Computed values

Crystal  Space group  Case  Functional  Remark  E_vac − E_VBM [eV]
Mn5Ba6O16  Cmce, orthorhombic  (001) surface plane, terminated by a half-occupied layer of O over Mn, from the bulk band edges  DFT-HSE06  -  6.62
La2CrN4  Pnma  (001) surface, ending in La over 2 N, from the bulk band edges  DFT-HSE06  -  3.52
CsLaP4O12  P21  (10-2) surface, ending in half a plane of O over O, from the bulk band edges  DFT-r2SCAN  -  8.60
BaO6  C2/c, monoclinic  (22-1) surface plane, terminated by O over a half-occupied layer of O, a half-occupied layer of O and BaO, from the bulk band edges  DFT-r2SCAN  -  4.85
MnSe2O5  C2/c  (110) surface, ending in Se over O, from the bulk band edges  r2SCAN+U  -  5.31
CaTi2O4-type Cr2MgO4  -  (130) surface plane, terminated by O over Mg, from the bulk band edges  DFT-HSE06  -  5.55
TaVO4  P21/c  (001) surface, ending in 2 O over TaV, from the bulk band edges  DFT-HSE06  -  6.35
PtS  P42/mmc  (001) surface, ending in half a plane of Pt over S, from the bulk band edges  DFT-r2SCAN  -  5.95
InAg2BS4  I-4, tetragonal  (102) surface plane, terminated by S over Ag2InBS2, from the bulk band edges  DFT-HSE06  -  6.34
TiInCoS3  P2_1/m, monoclinic  (10-1) surface plane, terminated by In over S, from the bulk band edges  DFT-r2SCAN  -  4.58
Pr2Ta2O7Cl2  C2/m  (100) surface, ending in Cl (out of OCl) over Pr, O (out of OCl) and O, from the bulk band edges  DFT-r2SCAN  4f levels left out  8.07
Ga6Ca5O14  Cmc2_1, orthorhombic  (100) surface plane, terminated by 2 O over CaGa, from the bulk band edges  DFT-HSE06  -  6.47
Ba4Ir3TaO12  R-3m  (10-14) surface, ending in half a plane of Ba2O2 over Ir, from the bulk band edges  DFT-r2SCAN  -  3.02
ZnRb2I4  P2_1/m, monoclinic  (001) surface plane, terminated by Rb over I, from the bulk band edges  DFT-HSE06  -  3.94
TiC2O6  P2_1/c, monoclinic  (001) surface plane, terminated by a half-occupied layer of O over Ti, from the bulk band edges  DFT-r2SCAN  -  8.99
C6H12Ga4O18P6  P-1, triclinic  (10-1) surface plane, terminated by a half-occupied layer of O over a half-occupied layer of H, a half-occupied layer of H, a half-occupied layer of O and CO, from the bulk band edges  DFT-HSE06  -  9.76
Mg4MnTe4Se  I-4  (110) surface, ending in half a plane of Te over Mg, from the bulk band edges  DFT-HSE06  -  6.50
Cd2GeSiAs4  I-4  (001) surface, ending in half a plane of CdGe over 2 As, from the bulk band edges  DFT-HSE06  -  4.96
Y2O2(SO4)  C2/c  (20-1) surface, ending in 2 O over O, from the bulk band edges  DFT-r2SCAN  -  7.09
Ca3SrTe4  Cmmm, orthorhombic  (010) surface plane, terminated by Ca2Te2 over SrCaTe2, from the bulk band edges  r2SCAN+rVV10  -  4.88
TiO(SO4)·H2O  P2_12_12_1, orthorhombic  (101) surface plane, terminated by a half-occupied layer of O over 2 O and O, from the bulk band edges  DFT-r2SCAN  -  8.23
Ba2GeTe2Se2  P2_1/m, monoclinic  (10-1) surface plane, terminated by Ba over Te, from the bulk band edges  DFT-HSE06  -  4.43
MnNaF4  P2_1/c, monoclinic  (010) surface plane, terminated by F over F and NaMn, from the bulk band edges  DFT-HSE06  -  8.80
MgCdTe2  Cm  (30-1) surface, ending in MgCdTe2 over MgCdTe2, from the bulk band edges  r2SCAN+rVV10  -  5.85
BaSnSi3O9  P-6c2  (11-20) surface, ending in half a plane of Si2O4 over O, from the bulk band edges  DFT-r2SCAN  -  8.03
NiZnO2  R-3m, rhombohedral  (10-11) surface plane, terminated by a half-occupied layer of Zn over O, from the bulk band edges  r2SCAN+U  -  4.81
Hg2ZnTe3  Cc  (010) surface, ending in HgTe over HgTe, from the bulk band edges  DFT-HSE06  -  5.35
AgCd2AlS4  I-42m  (110) surface, ending in AgAlS2 over S, from the bulk band edges  DFT-HSE06  -  6.70
Ba2NCl  R-3m, rhombohedral  (10-14) surface plane, terminated by Ba over NCl, from the bulk band edges  DFT-HSE06  -  2.77
C8H10Cl2MnN4O2  C2/c, monoclinic  (010) surface plane, terminated by 2 Cl over 4 H (out of C2H4N2), 2 H, 2 O (out of MnC2H2O2), MnC2H2 (out of MnC2H2O2), C2N2 (out of C2H4N2) and 2 C, from the bulk band edges  DFT-HSE06  -  6.98
Co(C4H6N8)(N3)2  P-1, triclinic  (010) surface plane, terminated by 2 N over CH2N (out of CH2N4) and N, from the bulk band edges  DFT-HSE06  -  6.23
Mg2Ge3O8  C2/m  (100) surface, ending in Mg over 4 O, from the bulk band edges  DFT-HSE06  -  6.57